DFT results

At the BLYP level, intermetallic V8Pd (I4/mmm, no. 139) (at 3 GPa) shows an electronic density of states near the Fermi level (within about 0.2 eV) of 1.037 states/eV per atom.
According to PBEsol, Al2SiSe (I-42d, no. 122) has a mean atomic volume of 23.3 Å³ per atom.
At the r2SCAN level, PtAl7 (Fmmm) shows a crystallographic density Dx of 5.194 g/cm3, an average nearest-neighbour interatomic distance of 2.757 Å, a lattice parameter a of 5.696 Å, a lattice constant b of 7.770 Å, a cell parameter along the c axis of 11.09 Å and a ⟨dNN⟩ (Pt site, 12-fold coordination) of 2.784 Å.
At the SevenNet-l3i5 (machine-learned potential) level, the rubidium gold iodide Rb2AuI (Fm-3m, no. 225) shows a lowest zone-centre optic mode frequency (negative when imaginary) of 33.05 cm-1.
According to r2SCAN, YGaN2 (R3m) (remark: doubtful) has a directionally averaged hole effective mass (harmonic mean) of 1.821 mₑ.
At the LDA level, GaBP2 (R3m) shows a theoretical minimum direct band gap of 1.191 eV.
According to PET-OMAD-S (machine-learned potential), MgBe2As2 (P-3m1) has a mean atomic volume of 15.7 Å³ per atom.
At the rVV10 level, VTaCSe2 (P3m1, no. 156) (biaxial ε∥ = +1.5%, (11-20) plane) shows a lowest zone-centre optic mode frequency (negative when imaginary) of 96.84 cm-1.